First-principles data

Within PBEsol ΔSCF on r2SCAN+rVV10 geometries, an O atom (in C12H9Co2O6; bonded to C, and to Ru of the surface; O-C 1.24 Å, O-surface Ru 2.19 Å; one of 2 alike) of reacted dicobalt hexacarbonyl tert-butylacetylene (split into C12H9Co2O6 (on O and Ru) and H (on Ru)) on Ru(0001), with a quarter layer of O in hcp hollows (2×2) (coverage 0.57 per nm²) (remark: not checked against measurements; other products may be lower) is found to have a ΔEB(O 1s) + Φ(adsorbate-free surface), relative to gaseous Co2(CO)6(HC≡CtBu), O bonded to C of -3.22 eV.
An O atom (bonded to 1 In and 2 Ga; 3.04 Å from the defect) at an O vacancy holding two H (charge +2; as one H on metal and a hydroxyl; the missing O was bonded to 2 Ga and 1 Zn; nearest metals Ga at 1.6 Å, Zn at 2.7 Å, Ga at 2.8 Å, Ga at 2.8 Å and Ga at 3.1 Å) in amorphous In-Ga-Zn oxide (In:Ga:Zn = 1:2:1) was studied in LAK on r2SCAN geometries (remark: such values missed their lab check; a learned potential made the glass), where its C_Q(¹⁷O) equals -3.05 MHz.
Within LAK on r2SCAN geometries, an In atom (bonded to 6 O; 4.00 Å from the defect) at an O vacancy with one H 3.7 Å away (charge -1; as H on metal; the missing O was bonded to 2 In and 1 Ga; the metals nearest to the vacant site are In at 2.0 Å, In at 2.0 Å, In at 3.4 Å, In at 3.4 Å and In at 3.5 Å) in amorphous In-Ga oxide (In:Ga = 3:1) (remark: such values missed their lab check, which had only other elements; a learned potential made the glass; metals trap two of the electrons, and in HSE06 such forms are almost never as stable as charge +1) is found to have a ¹¹⁵In NQCC (C_Q) of 198 MHz.
V_O near the Al₂O₃/GaAs(001) interface (Ga-terminated GaAs) (4.7 Å into the amorphous Al2O3 from interface 2, the lower cation-terminated (001) face of GaAs against Al2O3, at a site bonded to 4 Al) was studied in r2SCAN meta-GGA (remark: one site in one model; a metastable level in HSE06; the same calculation in HSE06 missed its lab check), where its (+1/0) charge transition level above the VBM of GaAs equals 0.75 eV.
Within r2SCAN+rVV10//rev-vdW-DF2, the reaction NiCp(NO)* → Ni(Cp)* + NO* on Ni/Si-terminated NiSi(111) precovered with 5.2 CH3 per nm² (1.16 nm² cell) (remark: the same calculation in rev-vdW-DF2 missed its lab check on clean surfaces' barriers; the layer rearranges into a higher form than its reference, and a lower one may exist) is found to have an energy of the activated complex relative to the reactant in the gas phase of -0.91 eV and a ΔΔE_TS (covered − clean, each vs. gas phase) of 2.00 eV.
An O atom (bonded to 2 Si at 1.61 to 1.62 Å with an angle of 146°; 5.2 Å from the defect's centre; 6.0 Å into the amorphous SiO2 from the other interface) at an O vacancy (charge 0; 4.6 Å into the amorphous SiO2 from the interface) in a stack of heterostructure of SiO₂ on 4H-SiC with (1-100) substrate orientation was studied in PBEsol ΔSCF on HSE06 geometries (remark: atoms' shifts narrowly missed their lab check; one small model of the interface), where its O 1s binding energy shift relative to the average inside the defect-free amorphous SiO₂ equals 0.01 eV, its ΔE_init(O 1s) relative to the mean binding energy inside defect-free a-SiO₂ equals -0.08 eV and its core-hole screening part of the oxygen 1s XPS peak shift from the mean position inside the defect-free amorphous SiO₂ layer equals 0.09 eV.
a Si dangling bond (backed by one Ge, one O and one Si) with added F near the interface of SiO2 on Si0.5Ge0.5(001) strained to Si (0.7 Å into the Si0.5Ge0.5 from interface 2) was studied in HISS (remark: one site in one model; shallow levels aren't counted; a lower structure may be missing), where its sole stable charge state within the Si₀.₅Ge₀.₅ band gap equals 0.00 e.
Al on Ga's site next to a vacancy of Ga in wurtzite GaN (P63mc) (charge -1, C1 symmetry, local vibrational mode: the 5th highest of 5, in a phonon gap) was studied in r2SCAN meta-GGA, where its fraction of the mode's kinetic energy on an N atom 1.91 Å from the defect's Al (smaller fraction of 2 such atoms) equals 0.03 and its polar angle θ of the displacement relative to c (defect Al) equals 36 deg.
Within rev-vdW-DF2, CH₃N* → CH₃* + N* on η2-CuAl(001) (Al/Cu-terminated, axis convention b < c < a) is found to have a length of the breaking C-N bond in the transition state of 2.09 angstrom, a ν_imag of the transition state (magnitude, slab frozen) of 565 cm^-1, a net QTAIM charge on the adsorbate in the transition state of -1.78 e and a ZPE difference between transition state and initial state of -0.11 eV.
Within PBE0-D3(BJ)//ωB97X-D3(BJ), the gas-phase ion-pair formation e⁻ + TeCl(NEt2) → TeCl⁻ + NEt2⁺ (rearranged) + e⁻ (remark: not checked against measurements) is found to have a 0 K thermochemical limit for the reaction of 4.81 eV.
Antisite B on the N sublattice (B(N)) in boron nitride (BN) (F-43m) (net spin 1 μB at charge -1 and 0 μB at charge -2) was studied in r2SCAN meta-GGA (remark: this method missed its lab check), where its charge-state transition level (−1/−2) referenced to the VBM equals 3.28 eV and its charge-state transition level (−1/−2) under the CBM equals 1.72 eV.
Within ωB97X-D3(BJ), the abstraction reaction Al(CH₃)₂Cl + Br → Al(CH₂)(CH₃)Cl + HBr in the gas phase is found to have a Hirshfeld charge of Al in the first product of 0.55 e, a Br-H bond length in the second product (bond formed by the reaction) of 1.42 angstrom, a Mayer bond order (MBO) of the newly formed Br–H bond in the second product of 0.99 and a Hirshfeld atomic charge of Br in the second reaction product of -0.10 e.